First-principles data

HSE06//r2SCAN+rVV10 gives the removal of one surface atom as H2O(g) on initially bare α-MoO3(010), after adsorbing 7.0 HCl per nm² (1.29 nm² cell) (remark: not checked against measurements; a rebuilt layer, which a real surface needn't reach; an upper bound; the slab may be too thin) a ΔE_rem (minimum over sites found, any ligands supplied by the surface) of 0.72 eV. r2SCAN+rVV10 gives the removal of one surface atom as Ru(g) on bare Ru(10-10) following fluorine adsorption, 13.1 × 10¹⁴ cm⁻² F added (0.92 nm² cell) (remark: not checked against measurements; an upper bound; r2SCAN+rVV10's magnetism here may be an artefact) a ΔE_rem (minimum over sites found, any ligands supplied by the surface) of 6.44 eV. rev-vdW-DF2//r2SCAN+rVV10 predicts that the removal of one surface atom as WF5(g) on W(110) precovered with 0.5 ML O in threefold hollow sites (2×1), with 14.2 F/nm² then adsorbed (1.13 nm² cell) (remark: not checked against measurements; a rebuilt layer, which a real surface needn't reach; an upper bound) has a ΔE_rem (minimum over sites found, any ligands supplied by the surface) of 2.43 eV. r2SCAN+rVV10 predicts that the removal of one surface atom as Ti(g) on initially clean TiN(100) after adsorption of 5.6 S atoms per nm² (0.71 nm² cell) (remark: not checked against measurements; a rebuilt layer, which a real surface needn't reach; an upper bound) has a ΔE_rem (minimum over sites found, any ligands supplied by the surface) of 8.76 eV. HSE06//r2SCAN+rVV10 gives the removal of one surface atom as NH3(g) on GaN(10-10) with each uppermost Ga singly capped by F and each uppermost N by H, at 1.0 adsorbed HF per nm² (0.99 nm² cell) (remark: not checked against measurements; an upper bound) a ΔE_rem (minimum over sites found, any ligands supplied by the surface) of 2.58 eV. r2SCAN+rVV10 predicts that the removal of one surface atom as ZrCl(g) on originally bare ZrN(100) in which 4.8 N per nm² were replaced by 3 Cl apiece (0.84 nm² cell) (remark: not checked against measurements; a rebuilt layer, which a real surface needn't reach; an upper bound) has a ΔE_rem (minimum over sites found, any ligands supplied by the surface) of 6.31 eV. rev-vdW-DF2//r2SCAN+rVV10 predicts that the removal of one surface atom as Au(g) on bare Au(100) following hydrogen adsorption, 8.9 × 10¹⁴ cm⁻² H added (1.34 nm² cell) (remark: not checked against measurements; an upper bound) has a ΔE_rem (minimum over sites found, any ligands supplied by the surface) of 3.82 eV. RPBE//r2SCAN+rVV10 predicts that the removal of one surface atom as GaBr3(g) on surface obtained by adsorbing 6.0 HBr per nm² on bare a-InGaZnO4 (1.16 nm² cell) (remark: not checked against measurements; a rebuilt layer, which a real surface needn't reach; an upper bound; one patch of a glass that a learned potential made) has a ΔE_rem (minimum over sites found, any ligands supplied by the surface) of 0.87 eV. rev-vdW-DF2//r2SCAN+rVV10 gives the removal of one surface atom as H2O(g) on hydroxylated bixbyite Y2O3(111) (3.1 bridging OH/nm²) after adsorption of 1.0 HF/nm² (1.94 nm² cell) (remark: not checked against measurements; a rebuilt layer, which a real surface needn't reach; an upper bound) a ΔE_rem (minimum over sites found, any ligands supplied by the surface) of 1.78 eV. HSE06//r2SCAN+rVV10 predicts that the removal of one surface atom as H2O(g) on initially adsorbate-free monoclinic ZrO2(001) (restructured, HCl uptake of 11.2 molecules nm⁻²) (1.07 nm² cell) (remark: not checked against measurements; a rebuilt layer, which a real surface needn't reach; an upper bound) has a ΔE_rem (minimum over sites found, any ligands supplied by the surface) of 0.74 eV. RPBE//r2SCAN+rVV10 gives the removal of one surface atom as NH3(g) on HCl-loaded (8.6 per nm²) AlN(10-10) with one NH2 bound to each top Al and one H bound to each top N (0.93 nm² cell) (remark: not checked against measurements; a rebuilt layer, which a real surface needn't reach; an upper bound) a ΔE_rem (minimum over sites found, any ligands supplied by the surface) of 0.60 eV. RPBE//r2SCAN+rVV10 gives the removal of one surface atom as GeF2(g) on germanium (100)-(2×1) with a single chlorine on each dimer atom, after 4.7 Cl per nm² are replaced by fluorine (1.28 nm² cell) (remark: not checked against measurements; an upper bound) a ΔE_rem (minimum over sites found, any ligands supplied by the surface) of 1.26 eV. HSE06//r2SCAN+rVV10 predicts that the removal of one surface atom as GaH3(g) on initially clean GaAs(110) after adsorption of 8.9 H atoms per nm² (1.35 nm² cell) (remark: not checked against measurements; an upper bound) has a ΔE_rem (minimum over sites found, any ligands supplied by the surface) of 4.75 eV. HSE06//r2SCAN+rVV10 gives the removal of one surface atom as SiS(g) on Si(100) slab with S surface coverage of 1.7 atoms per square nanometre, built from the bare p(2×2) surface with buckled dimers (1.18 nm² cell) (remark: not checked against measurements; an upper bound) a ΔE_rem (minimum over sites found, any ligands supplied by the surface) of 4.59 eV. r2SCAN+rVV10 gives the removal of one surface atom as H2S(g) on monolayer MoS2, after adsorbing 8.6 H per nm² (1.40 nm² cell) (remark: not checked against measurements; a rebuilt layer, which a real surface needn't reach; an upper bound) a ΔE_rem (minimum over sites found, any ligands supplied by the surface) of -0.79 eV. HSE06//r2SCAN+rVV10 predicts that the removal of one surface atom as GaCl3(g) on initially bare In0.5Ga0.5As(110), after adsorbing 12.3 Cl per nm² (1.46 nm² cell) (remark: not checked against measurements; a rebuilt layer, which a real surface needn't reach; an upper bound; the alloy is an ordered stand-in) has a ΔE_rem (minimum over sites found, any ligands supplied by the surface) of 0.62 eV.